the splitting of adsorbed Al(CH3)2Cl into adsorbed Al(CH3)2 and one chlorine adatom on the Al-terminated (001) face of theta-phase CuAl2 precovered with iodine at an areal density of 6.8 atoms/nm² (surface cell area 1.46 nm²) was studied in RPBE//rev-vdW-DF2 (remark: the saddle has no imaginary mode on a rigid slab; the surface itself rearranges; it binds differently on the clean surface), where its change in transition-state energy from the clean surface, with both energies relative to the gas equals 1.69 eV.
Within rev-vdW-DF2, the reaction Rh(MeCp)(chd)* → Rh(chd)* + (MeCp)* on Rh(111) precovered with 1.3 (MeCp) per nm² (1.57 nm² cell, chd: 1,3-cyclohexadiene) (remark: this method missed its lab check on clean surfaces' barriers; the clean surface's value is doubtful; the saddle is mainly another motion than the bond's breaking) is found to have a change in transition-state energy from the clean surface, with both energies relative to the gas of 0.59 eV.